Calculated properties

compound  system  method  remark  direct multiphonon capture cross-section at 300 K (hole capture at charge 0) [cm²]
baddeleyite-type hafnium oxide  Sr replacing Hf (Sr_Hf), net spin 1 μB at charge +1 and 0 μB at charge 0, in a metastable form at charge 0  DD-r²SCAN + one-dimensional multiphonon theory with HSE06 coupling  the host also self-traps holes; from an extrapolated curve; near or past the s-wave limit, so it only shows fast capture; such values missed their lab check badly, and real capture can be far faster  6e-14